Calculated properties

We ran GGA-PBEsol on N at the Σ3 (112)[1-10] symmetric tilt grain boundary (coherent twin) in bcc Mo (1.37 solute atoms/nm²) (remark: the same calculation in r2SCAN missed its lab check) and found that its segregation energy from its most stable site in bulk Mo (negative if bound) (most stable site) is -1.44 eV.